Simulation summary

Calculations on MnNi4Ga3 [R-3m] with r2SCAN yield a nearest-neighbour bond length d(Ni–Ga) of 2.45 Å and a nearest-neighbour bond length d(Mn–Ni) of 2.51 Å.
With r²SCAN+rVV10, we obtain for Rb6I5Br [C2/m, no. 12] a nearest-neighbour bond length d(Rb–Br) of 3.50 Å and a nearest-neighbour bond length d(Rb–I) of 3.61 Å.
With r²SCAN+rVV10, we obtain for Rb2Pd3P2 [C2, no. 5] a nearest-neighbour bond length d(Pd–P) of 2.27 Å and a nearest-neighbour bond length d(Rb–Pd) of 3.25 Å.
Calculations on C6H4N2S4 [P21/c, no. 14] with r²SCAN+rVV10 yield a nearest-neighbour bond length d(C–H) of 1.08 Å, a nearest-neighbour bond length d(C–N) of 1.29 Å and a nearest-neighbour bond length d(C–S) of 1.73 Å.
Calculations on HfTi2CuN [P4/mmm, no. 123] with r2SCAN yield a nearest-neighbour bond length d(Ti–N) of 2.03 Å, a nearest-neighbour bond length d(Hf–N) of 2.18 Å and a nearest-neighbour bond length d(Hf–Cu) of 2.87 Å.
Calculations on La2RuPd3Ge4 [P-4m2, no. 115] with r2SCAN yield a nearest-neighbour bond length d(Pd–Ge) of 2.51 Å, a nearest-neighbour bond length d(Ru–Ge) of 2.51 Å and a nearest-neighbour bond length d(La–Pd) of 3.26 Å.
With r²SCAN+rVV10, we obtain for Ca3BiI3 [Pm-3m, no. 221] a nearest-neighbour bond length d(Ca–Bi) of 3.18 Å and a nearest-neighbour bond length d(Ca–I) of 3.18 Å.
Calculations on RhSe2 [Pnnm, no. 58] with r2SCAN yield a nearest-neighbour bond length d(Rh–Se) of 2.49 Å.
Calculations on La3Co7Zn2 [R-3m] with r2SCAN yield a nearest-neighbour Co–Co distance of 2.50 Å, a nearest-neighbour bond length d(Co–Zn) of 2.56 Å, a nearest-neighbour bond length d(La–Zn) of 2.93 Å and a nearest-neighbour bond length d(La–Co) of 3.00 Å.
With r2SCAN, we obtain for Ta2AgZn [Cmm2, no. 35] a nearest-neighbour bond length d(Ag–Zn) of 2.72 Å, a nearest-neighbour bond length d(Ta–Zn) of 2.77 Å and a nearest-neighbour Ta–Ta distance of 2.80 Å.
With r²SCAN+rVV10, we obtain for FrLa2CuS4 [Cmcm, no. 63] a nearest-neighbour bond length d(Cu–S) of 2.34 Å, a nearest-neighbour bond length d(La–S) of 2.80 Å and a nearest-neighbour bond length d(Fr–S) of 3.49 Å.
With r²SCAN+rVV10, we obtain for C15H19ClN2OS [P-1, no. 2] a nearest-neighbour bond length d(H–N) of 1.03 Å, a nearest-neighbour bond length d(C–H) of 1.08 Å, a nearest-neighbour bond length d(C–O) of 1.22 Å, a nearest-neighbour bond length d(C–N) of 1.33 Å, a nearest-neighbour C–C distance of 1.39 Å and a nearest-neighbour bond length d(C–S) of 1.69 Å.
With r2SCAN, we obtain for Na3TiF7 [Cm] a nearest-neighbour bond length d(Ti–F) of 1.93 Å and a nearest-neighbour bond length d(Na–F) of 2.23 Å.
Calculations on Rb2USe3 [C2/m, no. 12] with r²SCAN+rVV10 yield a nearest-neighbour bond length d(U–Se) of 2.87 Å and a nearest-neighbour bond length d(Rb–Se) of 3.25 Å.
Calculations on RbAgSeO4 [P63] with r2SCAN yield a nearest-neighbour bond length d(Se–O) of 1.64 Å, a nearest-neighbour bond length d(Ag–O) of 2.30 Å and a nearest-neighbour bond length d(Rb–O) of 2.95 Å.
With r2SCAN, we obtain for Ti3CuIn [C2/m, no. 12] a nearest-neighbour bond length d(Ti–Cu) of 2.57 Å, a nearest-neighbour Ti–Ti distance of 2.75 Å and a nearest-neighbour bond length d(Cu–In) of 2.77 Å.